Sr3CoZnO6 (space group R-3c), FM spin arrangement by DFT-r2SCAN -> formation energy per atom -2.4 eV/atom
NiGeF4 (space group C2/c) by PBE0 -> largest atomic spin magnetic moment 1.790 μ_B
Na2CdSiSeS3 (space group Cmm2) by DFT-HSE06 -> D_calc 3.432 g/cm³, avg. NN distance r_NN 2.421 Å, length of lattice vector a 10.23 Å, cell length b 10.49 Å, lattice constant c 6.525 Å
Fe2CoMn3Ni2 (space group R3m), on the lattice of Fe2CoPd3Ni2 by DFT-PBEsol (remark: doubtful) -> avg. NN distance r_NN 2.557 Å, ⟨d⟩ from the Mn site to its 12 NNs 2.602 Å